ZrTi2Se3H3I3 (Cm) was studied in HSE06+D3, where its density equals 5.846 g/cm³, its mean NN distance equals 2.345 Å, its lattice parameter a equals 6.133 Å, its b lattice parameter equals 10.62 Å, its unit-cell edge length c equals 7.331 Å and its angle between the a and c axes of the conventional cell equals 106.2 deg. AgCu₄Zr (F4̄3m) was studied in PET-OMat-S (machine-learned potential) (remark: without LO-TO splitting), where its maximum zone-center phonon frequency (no LO-TO splitting) equals 318 cm^-1. Within DFT (LDA), CGaTaTi (P3̄m1) (under biaxial strain of -1.5% in the (0001) plane) is found to have a near-Fermi-level density of states (DOS, window half-width ≈ 0.2 eV) of 0.277 states/eV per atom. Ag2CdI4 (I-42m) (-2.4% biaxial strain in the (100) plane) was studied in DFT-HSE06, where its theoretical energy gap equals 2.93 eV. Within SevenNet-0 (machine-learned potential), ZrNiCdAl (P-6m2) is found to have an elastic modulus C44 of 30.81 GPa, a polycrystalline Poisson's ratio ν (Hill average) of 0.392, a speed of sound (longitudinal, polycrystalline) of 4.337 km s⁻¹, a transverse elastic wave velocity in the polycrystal of 1.828 km s⁻¹ and a Debye temperature from elastic constants of 236.1 K. gurimite (Ba₃O₈V₂) (under biaxial strain of -1.5% in the (0001) plane) was studied in DFT-r2SCAN, where its energy relative to the unstrained structure equals 2.970 meV atom⁻¹ and its direction-averaged in-plane stress σip (positive for tension) equals -2.042 GPa. NiGaP (F-43m) (on the lattice of NiAlP) was studied in SOGGA11, where its near-Fermi-level density of states (DOS, window half-width ≈ 0.2 eV) equals 0.315 states/eV per atom, its average vF equals 5.804 10⁵ m/s and its maximum local spin moment equals 0.000 μ_B. Pt3S (Cmcm) was studied in DFT-r2SCAN, where its lowest optical-branch frequency at the BZ center (negative for an imaginary mode) equals 14.66 cm^-1. AuPt₃Zn₂ (P4/mmm) was studied in DFT-HSE06, where its near-Fermi-level density of states (DOS, window half-width ≈ 0.4 eV) equals 0.241 states/eV per atom. Cs2NaMoF6 (Fm-3m) was studied in DFT-r2SCAN, where its maximum local spin moment equals 1.984 μ_B. GeLaPRu₂ (I4mm) was studied in SevenNet-0 (machine-learned potential), where its lowest optical-branch frequency at the BZ center (negative for an imaginary mode) equals 61.75 cm^-1. Within DFT-HSE06, L21 Co₂GaMn (under biaxial strain of -2% in the (111) plane) (remark: doubtful) is found to have a V/N of 13.1 A^3/atom.